DFT results

Q: What does PBEsol give for tetragonal Ag2AlGaSe4 (space group I-4, #82)?
A: The directional harmonic mean hole mass ⟨1/mh*⟩⁻¹ is 0.203 m_e.

Q: What does LAK give for LiCa2LaTi4O12 (space group I4/mmm) (remark: doubtful)?
A: The directional harmonic mean hole mass ⟨1/mh*⟩⁻¹ is 1.276 m_e.

Task: estimate the PBE+D3(BJ) result for monoclinic Mg2GaAl3O8 (space group Cm, #8).
Answer: directional harmonic mean hole mass ⟨1/mh*⟩⁻¹ 1.190 m_e

Task: estimate the LDA result for HfSSe (space group P3m1) (remark: doubtful: the gap is so narrow that the bands may be inverted).
Answer: directional harmonic mean hole mass ⟨1/mh*⟩⁻¹ 0.243 m_e